Calculated properties

## the reaction CH3OH* + O* → CH3O* + OH* on Mo(110)
rev-vdW-DF2 results
breaking O-H bond distance at the TS: 1.23 Å
TS H···O distance (bond formation): 1.19 Å
abs(ν_imag) at the TS, rigid slab: 803 cm⁻¹
net adsorbate charge at the transition state from Bader analysis: -1.19 e
ZPE correction to E_a,fwd: -0.12 eV

## the reaction CH2OH* → HCHO* + H* on Ru(0001)
rev-vdW-DF2 results
breaking O-H bond distance at the TS: 1.39 Å
abs(ν_imag) at the TS, rigid slab: 1272 cm⁻¹
net adsorbate charge at the transition state from Bader analysis: -0.46 e
ZPE correction to E_a,fwd: -0.24 eV